DFT results

* AlBi2O6Ru (R-3, rhombohedral): DFT-r2SCAN min. optical phonon freq. at Γ (imag. as negative) -811.0 cm^-1
* AsLu8P3Sb4 (I4/mmm, tetragonal): PET-OMat-S (machine-learned potential) average volume per atom 25.1 A^3/atom
* TiTa2Mo (Fm-3m): DFT-r2SCAN a-axis length 6.484 Å, mass density 12.32 g/cm³, average nearest-neighbor distance ⟨dNN⟩ 2.808 Å
* As3Ga5NP (P1, triclinic), P1 order with 45% unlike pairs: DFT-PBEsol (remark: doubtful: it relaxed to a cell whose proportions differ from the given one's by over 8%) energy per atom referenced to the Cm-ordered phase with 42% unlike pairs 2.198 meV atom⁻¹
* Cl6ITl (R-3m, rhombohedral): DFT-r2SCAN (remark: without LO-TO splitting) highest optical phonon frequency at Γ 299 cm^-1
* Cu2O2Se2Sr2Zn (I4/mmm, tetragonal): DFT-PBEsol enthalpy of formation -1.48 eV per atom
* ordered SrS0.25Se0.75 (Cmmm, orthorhombic): TM calculated minimum direct band gap 2.234 eV
* Pb2Cd2S3Se (P4/mmm): BEEF-vdW DOS within ~0.2 eV of EF 0.132 states/eV per atom
* In5LuRh (P4/mmm, tetragonal): DFT-PBEsol calculated band gap Eg 0.00 eV
* Ge4Na2O9 (Pca21, orthorhombic): DFT-PBEsol (remark: without LO-TO splitting) highest optical phonon frequency at Γ 858 cm^-1
* Sc4Sn3Ge (Pmm2), -2% uniaxial strain along [001]: DFT-r2SCAN a-axis length 4.052 Å, b 4.221 Å, c-axis lattice parameter 10.46 Å, mass density 5.651 g/cm³, average nearest-neighbor distance ⟨dNN⟩ 2.831 Å, distance from tin to the closest atom in its first coordination shell 2.831 Å
* NiPt4RuSi4 (Amm2, orthorhombic), +0.5% uniaxial strain along [100]: WC DOS within ~0.2 eV of EF 0.483 states/eV per atom